Calculated properties

In4AlGaAs2Sb4 (space group Cm, #8), (010) in-plane biaxial strain of -0.5%
functional: PBEsol
ΔE vs. the undeformed cell: 0.475 meV/atom
average in-plane stress (tensile positive): -0.482 GPa

Li2MnF4 (space group Cmmm, #65), (001) in-plane biaxial strain of -1%
functional: MACE-MPA-0 (machine-learned potential)
ΔE vs. the undeformed cell: 0.754 meV/atom
average in-plane stress (tensile positive): -0.998 GPa

GeBiSbTe4, two-dimensional (2D) nanosheet, ε_biax = +1.2% in plane
functional: SevenNet-l3i5 (machine-learned potential)
ΔE vs. the undeformed cell: 1.603 meV/atom
mean normal membrane stress (tension positive): 0.906 N/m

Ta2TiC3 (space group P-3m1, #164), (11-20) in-plane biaxial strain of -2.25%
functional: SevenNet-l3i5 (machine-learned potential)
ΔE vs. the undeformed cell: 19.65 meV/atom
average in-plane stress (tensile positive): -13.18 GPa

tantalum monophosphide (space group I4_1md, #109), ε_[100] = -1.5%, uniaxial
functional: PET-OMAD-S (machine-learned potential)
ΔE vs. the undeformed cell: 2.546 meV/atom
σ (uniaxial, tension positive): -3.533 GPa

ordered HfSnS3.5Se0.5 (space group Cm, #8), +3% strain along the [001] axis, no transverse cell relaxation
functional: r²SCAN
ΔE vs. the undeformed cell: 5.110 meV/atom
σ (uniaxial, tension positive): 2.348 GPa

W3Ge2Si4 (space group Fmm2, #42), ε_[010] = +2.4%, uniaxial
functional: SevenNet-l3i5 (machine-learned potential)
ΔE vs. the undeformed cell: 7.317 meV/atom
σ (uniaxial, tension positive): 6.765 GPa

TaRu (space group P4/mmm, #123), (110) in-plane biaxial strain of -1%
functional: PET-OMAD-S (machine-learned potential)
ΔE vs. the undeformed cell: 2.766 meV/atom
average in-plane stress (tensile positive): -2.978 GPa

Au3Ag3Sn2 (space group Amm2), -3.6% biaxial strain in the (001) plane
functional: PBE
remark: doubtful
ΔE vs. the undeformed cell: 12.40 meV/atom

calcium dichloride, two-dimensional (2D) nanosheet, uniaxial strain of +3% in the sheet plane, transverse to the shortest primitive vector, no Poisson relaxation
functional: PBEsol
ΔE vs. the undeformed cell: 3.284 meV/atom
uniaxial membrane stress (negative in compression): 0.735 N/m

divanadium hydride (space group I4_1/amd, #141), (001) in-plane biaxial strain of -3%, no out-of-plane cell relaxation
functional: MACE-MPA-0 (machine-learned potential)
ΔE vs. the undeformed cell: 21.84 meV/atom
average in-plane stress (tensile positive): -12.57 GPa

YReRu2Si2 (space group Cmmm, #65), ε_[100] = +1%, uniaxial
functional: SevenNet-0 (machine-learned potential)
ΔE vs. the undeformed cell: 0.621 meV/atom
σ (uniaxial, tension positive): 1.208 GPa

ordered BaZr0.5Ti0.5O3 (space group P4/mmm, #123), ε_[001] = +3%, uniaxial
functional: LDA
ΔE vs. the undeformed cell: 6.875 meV/atom
σ (uniaxial, tension positive): 4.476 GPa

KAlTe2 (space group I4/mcm, #140), (001) in-plane biaxial strain of +1%
functional: PBEsol
ΔE vs. the undeformed cell: 0.812 meV/atom
average in-plane stress (tensile positive): 0.425 GPa

Ruddlesden–Popper LiLaTiO4, (001) in-plane biaxial strain of -0.75%
functional: PBE+D3(BJ)
ΔE vs. the undeformed cell: 0.545 meV/atom
average in-plane stress (tensile positive): -0.980 GPa

tetragonal Fe2As (space group P4/nmm), -0.75% biaxial strain in the (001) plane
functional: PET-OMat-S (machine-learned potential)
ΔE vs. the undeformed cell: 0.680 meV/atom
average in-plane stress (tensile positive): -1.098 GPa

Ga3P2As (space group P-4m2, #115), +2.25% strain along the [100] axis, no transverse cell relaxation
functional: PBEsol
ΔE vs. the undeformed cell: 4.649 meV/atom
σ (uniaxial, tension positive): 3.280 GPa

MoCo2 (space group Fd-3m, #227), (001) in-plane biaxial strain of +2.4%
functional: EAM (force field)
ΔE vs. the undeformed cell: 10.08 meV/atom
average in-plane stress (tensile positive): 5.012 GPa

ordered In0.5Ga0.5N (space group Pmc2_1, #26), ε_[010] = +1.5%, uniaxial
functional: PET-MAD-S 1.6 (machine-learned potential)
ΔE vs. the undeformed cell: 2.028 meV/atom
σ (uniaxial, tension positive): 3.271 GPa

molybdenum(IV) telluride, two-dimensional (2D) nanosheet, uniaxial ε = +4.8% along the shortest lattice translation
functional: r²SCAN
ΔE vs. the undeformed cell: 18.34 meV/atom
uniaxial membrane stress (negative in compression): 3.133 N/m

Nb3Mo3Co7 (space group R3m), +2% uniaxial strain along [0001]
functional: MACE-MPA-0 (machine-learned potential)
ΔE vs. the undeformed cell: 4.232 meV/atom
σ (uniaxial, tension positive): 5.115 GPa

K4Ag2AsBi (space group Amm2), +3% biaxial strain in the (001) plane
functional: PET-MAD-S 1.6+D3(BJ) (machine-learned potential)
ΔE vs. the undeformed cell: 5.132 meV/atom
average in-plane stress (tensile positive): 0.770 GPa

W3GeSi5 (space group Fmm2, #42), ε_[001] = -3%, uniaxial
functional: WC
ΔE vs. the undeformed cell: 19.87 meV/atom
σ (uniaxial, tension positive): -16.31 GPa

chalcopyrite copper aluminium disulphide, ε_[001] = -2%, uniaxial
functional: LDA
ΔE vs. the undeformed cell: 1.344 meV/atom
σ (uniaxial, tension positive): -1.194 GPa